formula; symmetry; case; functional; lowest zone-center optical phonon frequency (negative if imaginary) [cm-1]
Ni7Al; I4/mmm; +0.75% biaxial strain in the (100) plane; PET-OMat-S (machine-learned potential); 144.0
orthorhombic Sr2HfO4; Pbam; +3% biaxial strain parallel to (001), zero out-of-plane strain; r²SCAN; 47.52
KNa2MgH5; Immm; -; PET-OMat-S (machine-learned potential); 102.4
tetragonal Mg5PdAl; P4/mmm; -; HSE06; 119.8